WC predicts that Ba8SbAs3 (space group Amm2, No. 38) (remark: doubtful: it includes the strain energy of another functional's geometry) has a formation enthalpy of -1.0 eV atom⁻¹.

r2SCAN+D3(BJ)-ATM+SOC predicts that B19 TiPt (space group Pmma) has a formation enthalpy of -1.0 eV atom⁻¹.

PBEsol predicts that Ir2AuZn4 (space group Cmmm, No. 65) has a formation enthalpy of -0.2 eV atom⁻¹.

r2SCAN gives HfSnS4 (space group I-4, No. 82) a formation enthalpy of -0.9 eV atom⁻¹.

PET-OMat-S (machine-learned potential) gives Ru3CN2 (space group Amm2, No. 38) a formation enthalpy of 0.7 eV atom⁻¹.

PBEsol gives Sc4InGaN6 (space group P2/m, No. 10) a formation enthalpy of -1.3 eV atom⁻¹.

SOGGA predicts that Ta2AlW6Ti3 (space group Imm2, No. 44) has a formation enthalpy of 0.0 eV atom⁻¹.

WC gives Li2CdSiSe3Te (space group Cm) a formation enthalpy of -0.7 eV atom⁻¹.

PBEsol predicts that In5NP3As (space group R3m, No. 160) has a formation enthalpy of 0.0 eV atom⁻¹.

PBEsol predicts that LaLuNiCu (space group Amm2, No. 38) has a formation enthalpy of -0.3 eV atom⁻¹.

RPA@r2SCAN gives Ti3Si (space group Pm-3m, No. 221) a formation enthalpy of -0.4 eV atom⁻¹.

HSE06 gives Pd2CuZn5 (space group I4/mmm) a formation enthalpy of -0.4 eV atom⁻¹.